Within HSEsol, the (10-11) surface of hcp Ru (P63/mmc) (8.2 Å film) (remark: doubtful: it includes the strain energy of another functional's geometry) is found to have a surface energy σ of 3.62 J/m². the (100) BiAu2BaSb surface (#129) (4.9 Å slab) was studied in HSE (remark: doubtful: it includes the strain energy of another functional's geometry), where its surface energy σ equals 0.47 J/m². Within r²SCAN, the (100) PdRa2O3 surface (#71) (7.9 Å slab) is found to have a surface energy σ of 0.94 J/m². The (110) surface of LaAgZn2 (Fm-3m) (12.1 Å film) was studied in HISS (remark: doubtful: it includes the strain energy of another functional's geometry), where its surface energy σ equals 0.91 J/m².